Computed values

| Crystal | Case | Theory | Remark | Ge IAO charge (ground state) [e] |
|---|---|---|---|---|
| GeO2 on Ge(001) (model 2) | Ge atom (bonded to 1 O at 1.78 Å and 3 Ge at 2.43 to 2.44 Å; 2.4 Å from the defect's centre; 0.8 Å into the Ge from the interface) at a Ge dangling bond (backed by two O and one Ge) (charge +1; 0.2 Å into the amorphous GeO2 from the interface) in a stack | HSE06 | one small model of the interface | 0.49 |